- hexagonal MgMoN2 (P63/mmc): PBEsol, with the gap widened to HSE06's high-frequency dielectric constant with the band gap corrected to the HSE06 value 10.6, static dielectric constant with the band gap corrected to the HSE06 value 14.9
- Sc2FeCo5B2 (P4/mbm): r2SCAN elastic shear modulus 124 GPa, Young's modulus of elasticity 306 GPa
- tetragonal ZnMnAl4Se8 (P-4): r2SCAN+rVV10 Λ50 at 300 K (phonon BTE, r2SCAN) 104.2 nm, four-phonon scattering rate of heat-carrying phonons normalized to their total rate at 300 K (Boltzmann equation, r2SCAN functional) 8.1 %
- tetragonal Ti2Mo3 (I4/mmm): r2SCAN average volume per atom 15.7 Å³/atom